Computed values

- ZrCl, neutral point defect V_Zr in a sheet, Zr-rich environment, 36 atoms per supercell: r2SCAN formation enthalpy 2.77 eV